| Formula | Space group | Functional | Result |
|---|---|---|---|
| ordered W0.5Mo0.5Se0.5Te1.5 | No. 44 | rev-vdW-DF2 | density 8.470 g/cm³; mean distance to the nearest neighbour 2.670 Å; lattice constant a 3.478 Å; lattice constant b 27.78 Å; lattice constant c 6.019 Å; mean distance from Se to its 3 nearest neighbours 2.563 Å |
| CoPtRhCuAl8 | No. 65 | DFT-PBE | density 5.306 g/cm³; mean distance to the nearest neighbour 2.498 Å; lattice constant a 5.558 Å; lattice constant b 8.462 Å; lattice constant c 8.467 Å; mean distance from Rh to its 10 nearest neighbours 2.573 Å |